Computed values

Y2PtSn4 (Amm2); r2SCAN; interband ε2 at 3 eV: 15; interband ε2 at 5 eV: 8.7
intermetallic Ti2Pd9In (P4/mmm, tetragonal); r2SCAN; interband ε2 at 0.5 eV: 31; interband ε2 at 0.75 eV: 24; interband ε2 at 1 eV: 32; interband ε2 at 1.25 eV: 40; interband ε2 at 1.5 eV: 53; interband ε2 at 2 eV: 42
intermetallic BaMgPd2Zn2 (P-3m1, trigonal); r2SCAN; interband ε2 at 3 eV: 5.9; interband ε2 at 5 eV: 3.5
intermetallic Mg3RuPd2In3 (P-62m, hexagonal); r2SCAN; interband ε2 at 3 eV: 9.7; interband ε2 at 5 eV: 5.6